Compound & Symmetry & System & Method & Remark & Binding energy of the complex (n-type limit, E$_F$ = E$_c$, positive = bound) [eV] \\
\hline
monoclinic HfO2 & P21/c & S on O's site next to Si on Hf's site & HSE06 & some electrons of S_O–Si_Hf(-2) may be the host's own; some electrons of Si_Hf(-2) may be the host's own; a level of S_O–Si_Hf may be missing & 0.93 \\